4H-SiC, carbon-on-silicon antisite neighboring a carbon-on-silicon antisite, 4H polytype, charge +1, spin 1/2, on the quasi-cubic site of Si and the quasi-cubic site of Si, about C1 symmetry, nucleus: C with 4 Si at 1.87 to 1.90 Å, 2.92 Å from the atom with the most spin by DD-PBE0 on HSE06 geometries => isotropic HFCC for ¹³C 14.2 MHz, anisotropic ¹³C HFC A_aniso (A∥ = A_iso + 2A_aniso) 4.78 MHz, Voronoi spin population of the atom 0.043 electrons
ordered AlSb₀.₁₂₅As₀.₈₇₅ [F-43m], antimony-site chlorine, an ordered alloy by HSE (remark: a charge may not be stable) => no-phonon line energy for hole trapping by the defect in charge state +1 1.30 eV
O vacancy with two H inside, in amorphous InGaZnO (cation ratio In:Ga:Zn = 3:1:2) by r²SCAN (remark: a learned potential made the glass; not checked against measurements; the RPA puts such levels lower in energy) => standard deviation over sites of the Fermi level at which charge states +2 and 0 have equal formation energy 0.19 eV
a-Ga-Zn-O (cation ratio Ga:Zn = 1:5), O atom (bonded to 4 Zn; 2.83 Å from the defect) at interstitial H (charge -1; as H on metal; nearest metals Zn at 1.6 Å, Zn at 1.8 Å, Zn at 3.0 Å, Zn at 3.0 Å and Zn at 3.2 Å) by LAK on r2SCAN geometries (remark: such values missed their lab check; a learned potential made the glass; usually not the lowest form at this charge) => ¹⁷O quadrupolar coupling constant C_Q -2.04 MHz
monoclinic HfO2 [P21/c], Ca on Hf's site next to interstitial Cu, charge -1, atom: Ca with 7 O at 2.27 to 2.37 Å and 1 Cu at 2.68 Å, part of the defect by r²SCAN => Ca Bader charge q (ground state) 1.54 e
hydroxylated (0001) surface of α-Al₂O₃ with a bridging OH density of 15.3 nm⁻², Ru atom (in a molecule with no bond to the surface; bonded to 10 C) of intact adsorbed Ru(EtCp)2, coverage 0.73 per nm² by HSE06 ΔSCF on r2SCAN+rVV10 geometries (remark: its lab check passed, but had no case like this; its calibration, in a metal, may not carry over; less sure for a transition metal in a compound) => Ru 3d5/2 binding energy (referenced to the vacuum level of the adsorbate-free surface, calibrated to one measured line) 284.70 eV
near-interface Hf_Al in an a-HfO₂/a-Al₂O₃ stack, 2.1 Å into the amorphous Al2O3 from interface 1, at a site bonded to 5 O by r²SCAN (remark: one site in one model; shallow levels aren't counted) => thermodynamically stable charge state for all Fermi levels in the gap of amorphous HfO₂ 1 e
wurtzite GaN [P6₃mc], gallium-site indium neighboring a native nitrogen interstitial, net spin 1 μB at charge 0 and 0 μB at charge -1 by HISS (remark: the pair isn't bound at some charges; such values missed their lab check) => Franck–Condon energy E_FC in final charge state 0, from the ground-state geometry of initial charge state -1 0.98 eV, Huang–Rhys factor on the q = 0 potential energy surface, starting from the q = -1 structure 30, effective phonon energy at charge 0, 0/-1 configuration coordinate 30 meV, Franck–Condon energy E_FC in final charge state -1, from the ground-state geometry of initial charge state 0 0.90 eV, Huang–Rhys factor on the q = -1 potential energy surface, starting from the q = 0 structure 24, effective phonon energy at charge -1, 0/-1 configuration coordinate 33 meV
Hf₀.₅Zr₀.₅O₂:Lu (Pca2₁, 6.25% cation-site substitution, 1.56% of O sites vacant for charge balance), (001) film at +2% biaxial strain, one quasi-random Hf15Zr15Lu2O63 cell, uniform polarization reversal with oxygen crossing the cation planes, through Pbcm by r2SCAN+rVV10 (remark: not checked against measurements) => polarization switching barrier 155.0 meV per formula unit, energy difference between the reversed and initial states at fixed dopant positions 3.7 meV per formula unit, spontaneous polarisation along c, taken as half the switched charge 68.8 μC cm⁻²
GaAs(110) (clean surface), etch step *AsH2 + *AsH → *As + AsH3(g) (AsH3 forming from AsH2 and a neighbouring AsH; once the site has reacted with 3 HF), 1.35 nm² cell by RPBE//r2SCAN+rVV10 (remark: not checked against measurements; other bonds change too; the initial surface may have a lower form; the reference surface relaxed to a lower form) => reaction energy (to the separated products, at the best site found) -0.11 eV
zincite (ZnO), zinc-site calcium, neutral by HSE06 (partly with r2SCAN force constants) + T-matrix (remark: not checked against measurements) => f_res,min from the phonon scattering phase shifts, sharp or broad resonance 2.8 THz
O vacancy near the interface of HfO2/SiO2 on Si(001) (model 2), 3.7 Å into the amorphous HfO2 from interface 3, the second interface of SiO2 with HfO2, at a site bonded to 3 Hf by r²SCAN (remark: one site in one model; shallow levels aren't counted; a lower structure may be missing) => stable charge state throughout the Si band gap 2 e